When TaP4S5Cl5 (P-1) is calculated with r2SCAN+rVV10, the mean electron effective mass is 6.30 m_e.

When CaAu(SeO3)2 (C2/c) is calculated with r2SCAN, the mean electron effective mass is 13.00 m_e.

We ran r2SCAN+rVV10 on K3TlCl4 (I4/mmm) and found that its mean electron effective mass is 0.63 m_e.

We ran r2SCAN on CsSc3F10 (Pmma) and found that its mean electron effective mass is 2.20 m_e.

We ran r2SCAN on InTiTaO6 (P-31c) and found that its mean electron effective mass is 1.10 m_e.

We ran HSE06+SOC on α-PbO2 and found that its mean electron effective mass is 0.11 m_e.

We ran r2SCAN on Ca3Sn2O7 (Cmcm) and found that its mean electron effective mass is 0.45 m_e.

We ran r2SCAN on La2YSbO7 (Imma) and found that its mean electron effective mass is 0.57 m_e.

When In(NH3)(NH2)F2 (P2_1/c) is calculated with r2SCAN+rVV10, the mean electron effective mass is 0.45 m_e.

We ran r2SCAN+rVV10 on BaSr2In2As4 (C2/m) and found that its mean electron effective mass is 0.27 m_e.

When K2Ba(SO4)2 (R-3m) is calculated with r2SCAN, the mean electron effective mass is 0.52 m_e.

When Cs2Rb3PuO6 (C2/m) is calculated with r2SCAN, the mean electron effective mass is 22.00 m_e.

When SrTeSe3 (Pnma) is calculated with r2SCAN+rVV10, the mean electron effective mass is 0.23 m_e.

We ran r2SCAN on CsRuInH6 (P312) and found that its mean electron effective mass is 1.30 m_e.

We ran r2SCAN on B3AsO6 (C2) and found that its mean electron effective mass is 1.40 m_e.

We ran r2SCAN+U on Ba4LaCrTi4O15 (Cmmm) and found that its mean electron effective mass is 1.70 m_e.

We ran r2SCAN+U on K2Ni3F8 (C2/m) and found that its mean electron effective mass is 18.00 m_e.

When Pb2CoTeO6 (R-3) is calculated with r2SCAN+U, the mean electron effective mass is 0.64 m_e.

When CoGaAlO4 (P41) is calculated with r2SCAN+U, the mean electron effective mass is 0.36 m_e.

When MgGeF4 (C2) is calculated with r2SCAN+rVV10, the mean electron effective mass is 1.90 m_e.

We ran r2SCAN on TbAgCr2O8 (I-4m2) and found that its mean electron effective mass is 1.60 m_e.

We ran r2SCAN+rVV10 on Ba2HgS5 (Pnma) and found that its mean electron effective mass is 0.98 m_e.

When Cs2P3 (Fmmm) is calculated with r2SCAN+rVV10, the mean electron effective mass is 0.64 m_e.

When LiZn2InTe4 (I-42m) is calculated with r2SCAN+rVV10, the mean electron effective mass is 0.18 m_e.

When Gd3Cu3Sb4 (I-43d) is calculated with r2SCAN, the mean electron effective mass is 0.29 m_e.

We ran r2SCAN+rVV10 on K2CaCdSb2 (P-4m2) and found that its mean electron effective mass is 0.16 m_e.

We ran r2SCAN+U on Sr3CoNb2O9 (C2/m) and found that its mean electron effective mass is 0.97 m_e.

When La3SiN3Se2 (R-3) is calculated with r2SCAN, the mean electron effective mass is 2.50 m_e.

We ran r2SCAN on Cu2ZnSiSe3S (Cm) and found that its mean electron effective mass is 0.17 m_e.

We ran r2SCAN on trirutile ZnSb2O6 and found that its mean electron effective mass is 0.26 m_e.

When SrMn2(PO4)2 (R-3) is calculated with r2SCAN+U, the mean electron effective mass is 0.48 m_e.

When Ag2MnSnBr6 (R-3) is calculated with r2SCAN+U+rVV10, the mean electron effective mass is 1.30 m_e.